{"formula": "BiOI monolayer on an In(101) electrode", "xc": "r²SCAN+rVV10", "energy per unit area to separate the interface into unrelaxed slabs [J/m²]": 0.314, "sheet-to-surface distance [Å]": 3.53, "contact work function [eV]": 3.95, "shift of the vacuum level caused by the 2D overlayer [eV]": 0.406}
{"formula": "antimonene monolayer on a Mo(100) electrode", "xc": "r²SCAN+rVV10", "remark": "the sheet didn't stay whole", "energy per unit area to separate the interface into unrelaxed slabs [J/m²]": 4.41, "sheet-to-surface distance [Å]": 1.85, "contact work function [eV]": 3.93, "shift of the vacuum level caused by the 2D overlayer [eV]": 0.512}
{"formula": "α-In₂Se₃ monolayer (tetrahedral In down) on a Rh(111) electrode", "xc": "r²SCAN+rVV10", "energy per unit area to separate the interface into unrelaxed slabs [J/m²]": 1.21, "sheet-to-surface distance [Å]": 2.23, "contact work function [eV]": 5.23, "shift of the vacuum level caused by the 2D overlayer [eV]": 0.639}
{"formula": "monolayer ZrSe3 on TiC(100)", "xc": "r²SCAN+rVV10", "energy per unit area to separate the interface into unrelaxed slabs [J/m²]": 0.571, "sheet-to-surface distance [Å]": 3.14, "contact work function [eV]": 4.60, "shift of the vacuum level caused by the 2D overlayer [eV]": 0.608}